First-principles data

formula, space group, system, method, remark, electrical resistivity at 300 K [μΩ-cm]
orthorhombic MoW2NbSi8, "Cmmm, orthorhombic", -, DFT (PBEsol), -, 25
Sr2ScAg3, P4/mmm, -, DFT (r2SCAN), -, 26
Ta2TiC3, P4/nmm, -, DFT (PBEsol), -, 17
hexagonal NbHfN2, "P-6m2, hexagonal", 3/3 SL, DFT (PBEsol), -, 46
Sc3Ge, Pm-3m, -, DFT (PBEsol), doubtful, 96
rhombohedral Ti2NSb, "R3m, rhombohedral", -, DFT (PBEsol), -, 19
tetragonal Zn2La4O, "I4/mmm, tetragonal", -, DFT (r2SCAN), -, 53
tetragonal Ag2Lu, "I4/mmm, tetragonal", -, DFT (PBEsol), -, 7